Calculated properties

We ran r2SCAN meta-GGA on a Ca atom occupying a Nb lattice site in B-diniobium pentoxide and found that its displacement of the Ca atom from the lattice site (charge -1) is 0.05 Å.